Calculated properties

Compound & Space group & Theory & Average DOS within approximately ±0.4 eV of the Fermi level [states/eV per atom] & Highest spin magnetic moment among all atomic sites [μB] \\
\hline
CrSe$_{2}$V & C2/m, monoclinic & SCAN & 0.289 & 3.661 \\